crystal	symmetry	case	theory	remark	result
Ta4V6GeSi	P-3m1	-1% biaxial strain in the (0001) plane	PET-OMAD-S (machine-learned potential)	-	energy relative to the unstrained cell 2.766 meV/atom; mean in-plane stress, positive in tension -3.125 GPa
NpPd₂Si₂	#139	-	DFT-LDA	-	largest spin moment on one atom 3.358 μB
Ga₄Al₃In₃P₄Sb₆	#8	at a pressure of 3 GPa	MS1	-	theoretical band gap 0.42 eV
PbCuSbTe₃	#11	-	WC	doubtful: the gap is so narrow that the bands may be crossed or inverted	theoretical band gap 0.09 eV